{"formula": "MoNiAs", "sg": "#62", "xc": "r2SCAN meta-GGA", "largest atomic moment [μB]": 0.61, "magnetisation [T]": 0.24, "size of the spin polarisation at Fermi level [%]": 8, "lead of parallel spins over the best other order [meV per magnetic atom]": 5}
{"formula": "Rh2VTe4", "sg": "#12", "xc": "r2SCAN meta-GGA", "largest atomic moment [μB]": 2.27, "magnetisation [T]": 0.00, "size of the spin polarisation at Fermi level [%]": 0.0, "lead of parallel spins over the best other order [meV per magnetic atom]": -19}